Calculated properties

| Formula | Space group | Case | Theory | Remark | Result |
|---|---|---|---|---|---|
| Rh5PtAl6 | C2/m | - | LDA | - | density of states within about 0.4 eV of the Fermi level 0.339 states/eV per atom |
| MgRuAs | Pnma | - | r2SCAN | - | density of states within about 0.4 eV of the Fermi level 0.422 states/eV per atom |
| AgCuSnTe3 | P2_1/m | H_i^{0} center, simulation box of 24 atoms | r²SCAN+rVV10 | - | density of states within about 0.4 eV of the Fermi level 0.351 states/eV per atom |
| Sc2BiSbS4 | C2 | - | HSE06 | - | density of states within about 0.4 eV of the Fermi level 0.130 states/eV per atom |
| Co2Si | Pnma | Ru_Co center (site 2 of 2), on 1 of 16 sublattice sites | v2-sregTM | - | density of states within about 0.4 eV of the Fermi level 0.773 states/eV per atom; spin polarisation near the Fermi level -7.31 %; net spin moment of the cell 7.733 μB; largest spin moment on one atom 0.751 μB |
| Al2PAs | C2/m | - | r²SCAN+SOC | - | density of states within about 0.4 eV of the Fermi level 0.175 states/eV per atom |
| TaW3S5Se3 | Pm | Mo_W center (next to 2 S and 4 Se), on 1 of 6 sublattice sites | r²SCAN+D3(BJ) | - | density of states within about 0.4 eV of the Fermi level 0.217 states/eV per atom |
| Pd4Co3CuO8 | R-3m | - | SOGGA11 | - | density of states within about 0.4 eV of the Fermi level 0.511 states/eV per atom; spin polarisation near the Fermi level -14.13 %; largest spin moment on one atom 0.686 μB |
| Ba2AgIn2 | C2/m | - | r2SCAN | - | density of states within about 0.4 eV of the Fermi level 0.533 states/eV per atom |
| Sc3N2 | P-3m1 | P_N center, on 1 of 14 sublattice sites | HISS | - | density of states within about 0.4 eV of the Fermi level 0.314 states/eV per atom |
| AlB2-type VB2 | - | Al_B center, on 1 of 16 sublattice sites | N12 | - | density of states within about 0.4 eV of the Fermi level 0.424 states/eV per atom |
| La4BiTe7 | P-4m2 | - | HSE06 | doubtful | density of states within about 0.4 eV of the Fermi level 0.157 states/eV per atom |
| Y3CoAl3Si2 | P31m | Vac_Si^{0} center, simulation box of 27 atoms | r2SCAN | - | density of states within about 0.4 eV of the Fermi level 0.398 states/eV per atom |
| Y2CoNi3Ga4 | P-4m2 | Vac_Ni^{0} center (4-fold site), simulation box of 30 atoms | BEEF-vdW | - | density of states within about 0.4 eV of the Fermi level 0.698 states/eV per atom |
| Ti4CrCN4 | R3m | neutral C interstitial, 40-atom cell | r²SCAN+rVV10 | - | density of states within about 0.4 eV of the Fermi level 0.334 states/eV per atom; spin polarisation near the Fermi level -6.07 %; largest spin moment on one atom 2.421 μB |
| SrAg4Zn | P-6m2 | Pd_Ag center (8-fold site), on 1 of 24 sublattice sites | AM05 | - | density of states within about 0.4 eV of the Fermi level 0.410 states/eV per atom |
| Sc3Sn3Si2 | P-62m | - | PBEsol+SOC | - | density of states within about 0.4 eV of the Fermi level 0.590 states/eV per atom |
| MgAg5 | Amm2 | - | PBEsol | - | density of states within about 0.4 eV of the Fermi level 0.272 states/eV per atom |
| V2Cu3Au | Pm | - | r2SCAN | - | density of states within about 0.4 eV of the Fermi level 0.738 states/eV per atom |
| PuRh2Si2 | I4/mmm | - | r2SCAN | not the ground state | density of states within about 0.4 eV of the Fermi level 0.824 states/eV per atom; spin polarisation near the Fermi level 51.07 %; largest spin moment on one atom 4.944 μB |
| RuCo4Rh4 | Cm | - | r2SCAN | - | density of states within about 0.4 eV of the Fermi level 1.193 states/eV per atom; spin polarisation near the Fermi level -18.61 %; largest spin moment on one atom 2.012 μB |
| L12 SnNi3 | Pm-3m | - | OFR2 | - | density of states within about 0.4 eV of the Fermi level 0.808 states/eV per atom |
| Ti4Nb3C3N4 | I4mm | - | PBEsol | - | density of states within about 0.4 eV of the Fermi level 0.390 states/eV per atom |
| Heusler TiCo2Al | Fm-3m | Nb substituting for Al, 12.5% Nb | r²SCAN+rVV10 | - | density of states within about 0.4 eV of the Fermi level 0.337 states/eV per atom; spin polarisation near the Fermi level 88.56 %; net spin moment of the cell 10 μB; largest spin moment on one atom 0.980 μB |
| NbSnS3Se | P3m1 | P substituting for S (site 6 of 6), 1 in 18 | r²SCAN-L | - | density of states within about 0.4 eV of the Fermi level 0.344 states/eV per atom |
| fluorite-type CoSi2 | Fm-3m | - | r2SCAN | - | density of states within about 0.4 eV of the Fermi level 0.351 states/eV per atom |
| HfTiSe3Te | P3m1 | I_Te center, on 1 of 4 sublattice sites | r²SCAN+SOC | - | density of states within about 0.4 eV of the Fermi level 0.430 states/eV per atom |
| ZrTaSi | P4/nmm | neutral Zr vacancy, 24-atom cell | PBEsol | - | density of states within about 0.4 eV of the Fermi level 0.597 states/eV per atom |
| A15 Mo3Ge | Pm-3n | Ga substituting for Mo, 1 in 24 | GAM | - | density of states within about 0.4 eV of the Fermi level 0.534 states/eV per atom |
| Sc8Sn2Se3S3 | C2/m | - | r2SCAN | - | density of states within about 0.4 eV of the Fermi level 0.445 states/eV per atom; energy of mixing from Sc4SnSe3 and Sc4SnS3 in the Cmmm structure 13.29 meV/atom |
| HfSTe | Pm | - | r²SCAN+D3(BJ) | - | density of states within about 0.4 eV of the Fermi level 0.120 states/eV per atom |
| URhAl | P-62m | Ir substituting for Rh (next to 6 Al and 3 U), 1 in 9 | HISS | - | density of states within about 0.4 eV of the Fermi level 0.440 states/eV per atom; spin polarisation near the Fermi level 3.39 %; net spin moment of the cell 20.32 μB; largest spin moment on one atom 1.992 μB |